Simulation summary

| Compound | System | Method | Remark | Quadrupole coupling C_Q of ¹⁷O [MHz] |
|---|---|---|---|---|
| non-crystalline In–Ga–Zn oxide with [In]:[Ga]:[Zn] = 1:2:1 | O atom (bonded to 1 In, 1 Ga and 2 Zn; 3.31 Å from the defect) at interstitial H (charge -1; as a hydroxyl; nearest metals Ga at 2.5 Å, In at 2.7 Å, In at 3.0 Å, Ga at 3.1 Å and Zn at 3.1 Å) | HSE06 on r2SCAN geometries | such values missed their lab check; a learned potential made the glass; it may ionize in a larger cell; metals trap two of the electrons, and in HSE06 such forms are almost never as stable as charge +1 | -0.93 |